Simulation summary

PtPd2Ni3Si3 (Pm), +2% biaxial strain in the (001) plane by MACE-MPA-0 (machine-learned potential) -> strain energy E_s 4.808 meV/atom, mean in-plane stress σ_∥ (positive = tensile) 2.731 GPa
Fe7Co (P2/m), -3% strain along the [010] axis, no transverse cell relaxation by GGA-PBEsol -> N(E) within ~0.2 eV of E_F 0.939 states/eV per atom, spin polarization around the Fermi energy 20.51 %, largest local spin magnetic moment μ_spin 2.309 Bohr magnetons, stress along the uniaxial loading direction (positive for tension) -11.36 GPa
HgZnTe2 (P3m1) by GGA-PBEsol -> average volume per atom 31.1 Å^3/atom
Ni3Sn2Bi2 (Cm), ε_biax = -2% in the (010) plane by GGA-PBEsol (remark: doubtful: the k-mesh, or the interpolation on it, may be too coarse) -> N(E) within ~0.2 eV of E_F 0.426 states/eV per atom
ReAg2Cl6 (R-3) by GGA-PBEsol (remark: not the ground state) -> net spin moment 0.33 μ_B/atom
LiKTa2O6 (R3) by r²SCAN -> electron effective mass m* 0.68 m0
PbGe3Se3Te (P4/mmm) by GGA-PBEsol -> average volume per atom 24.6 Å^3/atom
TiReS3Te (P3m1) by PBE+D3(BJ) -> ρ 6.446 g cm⁻³, mean nearest-neighbor separation 2.456 Å, unit-cell edge length a 3.342 Å, c-axis length 12.19 Å, mean bond length between the Ti site and its 3 nearest neighbours 2.375 Å
CsRb3MnO4 (P-1) by r²SCAN -> net spin moment 0.33 μ_B/atom
MoSSe, isolated sheet, biaxial strain ε_∥ = -1% by r²SCAN -> strain energy E_s 3.342 meV/atom, average in-plane stress (tensile positive) -1.653 N/m
Al4TeSeS2 (P3m1) by PBE+D3(BJ) -> softest optical mode frequency at q = 0 (negative if unstable) 23.69 cm⁻¹
sulvanite Cu3NbS4 (P-43m), +2% uniaxial strain along [001] by GGA-PBEsol -> softest optical mode frequency at q = 0 (negative if unstable) 89.53 cm⁻¹
CuAl2-type FeSn2, ferromagnetic (110) sheets with alternating magnetization by WC -> net spin moment 0.00 μ_B/atom
Ti2VCN2 (Imm2) by GGA-PBE -> formation enthalpy -1.32 eV per atom
InBNP (P3m1) by GGA-PBE -> formation enthalpy -0.11 eV per atom
NaLiO (I4/mmm) by MACE-MPA-0+D3(BJ) (machine-learned potential) -> average volume per atom 15.0 Å^3/atom
MnAuZn2 (P4/mmm) by PET-OMat-S (machine-learned potential) -> formation enthalpy -0.09 eV per atom
Co2NiSi6 (I4/mmm), +2.4% biaxial strain in the (001) plane by GFN1-xTB (tight binding) -> softest optical mode frequency at q = 0 (negative if unstable) -46.56 cm⁻¹
Zr10CrSb5 (I422), +2% uniaxial strain along [110] by PET-OMAD-S (machine-learned potential) -> average volume per atom 21.2 Å^3/atom
TiPBr (P3m1) by MACE-MPA-0+D3(BJ) (machine-learned potential) -> softest optical mode frequency at q = 0 (negative if unstable) 115.9 cm⁻¹
PdRu3SiGe3 (Pm) by GGA-PBEsol -> average distance from the Ru site to the atoms in its nearest-neighbour shell 2.636 Å
Mg2CdO3 (C2/m), ε_biax = +1.5% in the (100) plane by DFT-LDA -> electron effective mass m* 0.26 m0
IrCoNiSi6 (Imm2) by MACE-MPA-0 (machine-learned potential) -> formation enthalpy -0.46 eV per atom
ZrTiNbN3 (Imm2), -2.25% axial strain in the [100] direction by GGA-PBE -> average volume per atom 10.8 Å^3/atom